With r²SCAN, we obtain for an In atom (neighbours O at 2.11, 2.14, 2.18 and 2.24 Å; H at 1.85 Å; nearest metal Zn at 2.82 Å; 1.85 Å from the defect) at an O vacancy holding one H (charge 0; as H on metal; the missing O was bonded to 2 In and 1 Ga; nearest metals In at 1.7 Å, In at 2.1 Å, Ga at 2.9 Å, Zn at 3.0 Å and Ga at 3.1 Å) in reduced-density amorphous InGaZnO4 (ρ = 5.53 g cm⁻³) (remark: a learned potential made the glass; it may ionize in a larger cell; this form is never the stable one in HSE06) a net s spin on the atom (in its PAW sphere) of 0.000 electrons, a net p spin on the atom (in its PAW sphere) of 0.019 electrons and a net d spin on the atom (in its PAW sphere) of 0.013 electrons.